{"formula": "freestanding Hf₀.₅Zr₀.₅O₂ membrane with (001) faces and 6 cation layers, derived from the antipolar orthorhombic Pbca polymorph", "case": "indexed on a 10.0 × 5.2 × 5.1 Å cell, Hf and Zr in alternate planes, bare, doped with 2 N for O and 1 O vacancy per 53 Å² cell, dopants in the middle layers", "xc": "one-shot HSE06 on r²SCAN+rVV10 orbitals and geometries", "remark": "not checked against measurements; the doped film is only metastable; includes a lasting rearrangement of the host; the k-mesh can miss a band edge", "ionisation energy I measured to the upper of the slab's two vacuum levels [eV]": 7.71, "ionisation energy on the lower-vacuum-level side [eV]": 7.23, "EA (higher-vacuum-level surface) [eV]": 3.18, "electron affinity χ at the face with the lower vacuum level [eV]": 2.70, "computed band-gap energy (counting any surface states) [eV]": 4.53}
{"formula": "a free-standing (010) film of 6 cation layers cut from non-polar orthorhombic (Pbcn) HfO2", "case": "indexed on a 4.9 × 5.7 × 5.2 Å cell, with 2 H2O taken up on each face per 25 Å² cell", "xc": "r²SCAN+rVV10", "remark": "not checked against measurements; it may have no barrier to the lower form; sensitive to the arrangement of H; only metastable; the k-mesh can miss a band edge", "ionisation energy I measured to the upper of the slab's two vacuum levels [eV]": 6.74, "ionisation energy on the lower-vacuum-level side [eV]": 6.71, "EA (higher-vacuum-level surface) [eV]": 1.38, "electron affinity χ at the face with the lower vacuum level [eV]": 1.35, "computed band-gap energy (counting any surface states) [eV]": 5.36}